crystal  space group  theory  result
Ca₂O₄Ti  I4/mmm, tetragonal  r²SCAN with spin–orbit coupling  valence-band spin splitting 0.00 meV; valence-band spin-splitting strength αv 0.00 eV Å; spin-orbit-induced spin splitting in the conduction band 0.00 meV; linear spin-splitting coefficient of the conduction band 0.00 eV Å
Ge₃SiTe₄  Pmn2₁, orthorhombic  r²SCAN+rVV10  density 5.99 g/cm^3
MgSnYb  P6̄2m, hexagonal  r2SCAN  Sn 5p orbital occupancy per atom 3.6; normalized first moment of the occupied Sn 5p projected density of states about EF -2.52 eV
CoRh₅Y₆  Cmmm, orthorhombic  r2SCAN  (ρλ)_max (worst transport axis) 34.0 ×10⁻¹⁶ Ω m²; current spin polarization -5 %
CaF₄Fe  I4/mcm, tetragonal  r²SCAN+U  total magnetic moment per atom 0.00 μ_B/atom
C₆Mn₂₁Si₂  R3, rhombohedral  r2SCAN  calculated band gap 0.00 eV
AgAs₂Cs₄Cu  C2/m, monoclinic  r²SCAN+rVV10  incompressibility 20 GPa
C2H12BI3N2  P21/m  HSE06  calculated smallest direct gap 1.78 eV; calculated electronic band gap Eg with SOC included 1.67 eV; calculated direct band gap with SOC 1.67 eV